the gas-phase dissociative ionization e⁻ + TeH(NCO) → Te(NCO)⁺ + H + 2 e⁻; r2SCAN-D4//ωB97X-D3(BJ) (remark: not checked against measurements); thermochemical threshold Eth(0 K) 11.14 eV
gas-phase dissociative electron attachment e⁻ + AsCl2(NEtMe) → AsCl2 + NEtMe⁻; CCSD(T)//ωB97X-D3(BJ) (remark: not checked against measurements); thermochemical threshold Eth(0 K) 2.01 eV